Calculated properties

MgLi₂Si (F-43m, No. 216), neutral Mg vacancy, 64-atom simulation cell
functional: r²SCAN0
largest on-site spin moment: 0.087 Bohr magnetons

GaZnScO₄ (Imma, No. 74), Cd replacing Ga, 1 out of 4
functional: HISS
theoretical maximum bandgap in the neighbourhood of the Fermi energy: 3.634 eV
net spin magnetization integrated over the cell: 1 Bohr magnetons
largest on-site spin moment: 0.175 Bohr magnetons

PtHf₃Se₈ (C2/m, No. 12)
functional: rVV10
compression modulus: 34 GPa

A15 trichromium silicide, Na replacing Cr, 1 out of 24
functional: PBEsol
D(E) averaged from about 0.4 eV below to about 0.4 eV above E_F: 0.704 states/eV per atom
near-E_F spin polarization: 0.12 %
largest on-site spin moment: 0.287 Bohr magnetons